Computed values

| Compound | Symmetry | System | Theory | Remark | Result |
|---|---|---|---|---|---|
| BaMgPt<sub>2</sub>Al | I-4m2 | - | HSE06 | without LO-TO splitting | highest Γ-point phonon frequency 289 cm^-1 |
| Ba2ScRuO6 | R-3m | in the Ba2LaRuO6 lattice | vdW-DF-cx+U | - | magnetic moment per atom 0.3 μB per atom |
| Al<sub>2</sub>GaAs<sub>3</sub> | R3 | - | PET-OMAD-S (machine-learned potential) | - | E<sub>form</sub> -0.4 eV atom⁻¹ |
| HfZrTiN<sub>3</sub> | P-3m1 | - | PBEsol | - | atomic volume 11 Å^3/atom |
| Ba2CaGeTe4 | P2/m | - | SevenNet-l3i5 (machine-learned potential) | without LO-TO splitting | highest Γ-point phonon frequency 158 cm^-1 |
| Hf<sub>3</sub>BC<sub>3</sub> | P4/mmm | - | MS-B86bl | - | density of states within about 0.2 eV of the Fermi energy 0.170 states/eV per atom |
| zirconium diselenide | P2<sub>1</sub>/m | - | MACE-MPA-0 (machine-learned potential) | - | atomic volume 24 Å^3/atom |
| Mg<sub>2</sub>Mn<sub>2</sub>SiGe | Imma | - | r²SCAN | not the ground state | density of states within about 0.4 eV of the Fermi energy 0.486 states/eV per atom; near-E<sub>F</sub> spin polarization -4.91 %; highest Γ-point phonon frequency of the simulation cell 323.9 cm^-1; highest spin moment of any atom 3.424 μ_B; MgMnSi–MgMnGe mixing energy (P4/nmm endmembers as reference) 5.724 meV per atom |